DFT results

With ωB97M-V/SMD//B3LYP-D4 with no outer waters and a literature proton hydration energy, we obtain for H2O uptake by the [MoOF5]⁻ anion in aqueous solution yielding the [MoOF5(OH)]²⁻ dianion and H⁺ (remark: this method missed its lab check; the method's mean absolute error on like measurements is 4.1 log units) a −log₁₀ Ka (T = 25 °C) of 11.8 and a standard Gibbs free energy of reaction at 25 °C of 67.6 kJ mol⁻¹.
Calculations on H⁺ dissociation from aqueous [PO2(OH)2]⁻ to form [PO3(OH)]²⁻ with ωB97M-V/SMD//B3LYP-D4 with 12 explicit outer waters (remark: this method missed its lab check; the method's mean absolute error on like measurements is 1.6 log units) yield a −log₁₀ Ka (T = 25 °C) of 6.1 and a standard Gibbs free energy of reaction at 25 °C of 34.9 kJ mol⁻¹.
With ωB97M-V/SMD//B3LYP-D4 with 12 explicit outer waters, we obtain for [Ru(NH3)2(H2O)4]2+ = [Ru(NH3)2(OH)(H2O)3]+ + H+ (aqueous) (remark: this method missed its lab check; the method's mean absolute error on like measurements is 1.6 log units) a −log₁₀ Ka (T = 25 °C) of 10.7 and a standard Gibbs free energy of reaction at 25 °C of 61.0 kJ mol⁻¹.
Calculations on H⁺ dissociation from aqueous [MoO2(C6H6O7)(OH)]⁻ to form [MoO2(C6H5O7)(OH)]²⁻ (ligand, in any protonation state: citrate) with LC-ωPBE-D3(BJ)/SMD//B3LYP-D4 with no outer waters and a literature proton hydration energy (remark: the same calculation in ωB97M-V/SMD missed its lab check; the method's mean absolute error on like measurements is 4.1 log units) yield a −log₁₀ Ka (T = 25 °C) of 3.7.